O-vacancy defect near the interface between GeO2 and Ge(001), 4.9 Å from interface 2 in a-GeO2, coordinated by 2 Ge by HISS (remark: one site in one model; the same calculation in HSE06 missed its lab check) → ε(0/-2) − E_VBM, Ge 0.92 eV